formula	space group	system	theory	remark	result
rhombohedral InSbO<sub>2</sub>	R-3m, no. 166	-	LDA	-	DOS within ~0.2 eV of E<sub>F</sub> 0.152 states/eV per atom; ⟨v<sub>F</sub>⟩ 12.44 10⁵ m/s
tetragonal V<sub>3</sub>Pd<sub>2</sub>	I4/mmm, no. 139	-	rev-vdW-DF2	-	DOS within ~0.4 eV of E<sub>F</sub> 0.911 states/eV per atom
cubic ScRhCu<sub>4</sub>	F-43m, no. 216	same cell size and shape as TiRhCu<sub>4</sub>	HISS	-	DOS within ~0.2 eV of E<sub>F</sub> 0.461 states/eV per atom
trigonal BaBeAsH	P3m1, no. 156	-	r²SCAN	-	formation energy per atom -0.83 eV atom⁻¹
hexagonal CsAgTe	P6<sub>3</sub>/mmc, no. 194	-	MVS	-	directional harmonic mean hole mass ⟨1/m<sub>h</sub>*⟩⁻¹ 0.281 m_0
LaAuS2	C2/m	-	PBEsol	-	lowest q = 0 optical phonon frequency ν<sub>opt</sub> (minus sign if imaginary) 50.66 cm^-1; average high-frequency dielectric constant 6.926; direction-averaged n(0) 2.632
tetragonal Tl<sub>2</sub>CaGeS<sub>4</sub>	I-42m, no. 121	-	AM05	-	calculated E<sub>g</sub> 0.91 eV
monoclinic LiCa<sub>2</sub>La<sub>3</sub>Co<sub>3</sub>Cu<sub>3</sub>	C2, no. 5	-	PET-OMat-S (machine-learned potential)	-	formation energy per atom -0.02 eV atom⁻¹
tetragonal Ta<sub>2</sub>CrRu	P4/mmm, no. 123	-	SCAN	-	V/N 14.9 Å³/atom
cubic TiNiPtAl	F-43m, no. 216	under 8 GPa pressure	SevenNet-l3i5 (machine-learned potential)	-	V/N 13.6 Å³/atom
orthorhombic TaW<sub>4</sub>Nb	Cmm2, no. 35	-	PBEsol	without LO-TO splitting	highest Γ-point phonon frequency 220 cm^-1
monoclinic AgCuGa<sub>2</sub>Te<sub>3</sub>S	Cm, no. 8	-	PBEsol	-	lowest q = 0 optical phonon frequency ν<sub>opt</sub> (minus sign if imaginary) 41.59 cm^-1
tetragonal MgB<sub>2</sub>GeN<sub>4</sub>	I-42m, no. 121	uniaxially strained by -1.2% along [100]	GW (G₀W₀@HSE06)	-	calculated minimum direct band gap 4.891 eV
monoclinic Hf<sub>2</sub>ZrS<sub>5</sub>Se	Cm, no. 8	-	HSEsol	-	calculated E<sub>g</sub> 1.57 eV
tetragonal PbCdSe<sub>2</sub>	P4/nmm, no. 129	-	r²SCAN	-	theoretical density 7.489 g cm⁻³; average nearest-neighbour interatomic distance 2.784 Å; a 4.260 Å; unit-cell parameter c 11.67 Å; Cd-site bond length averaged over the 6 nearest neighbours 2.922 Å
rhombohedral Ge<sub>3</sub>C	R3m, no. 160	-	PET-OMat-S (machine-learned potential)	-	lowest q = 0 optical phonon frequency ν<sub>opt</sub> (minus sign if imaginary) 87.31 cm^-1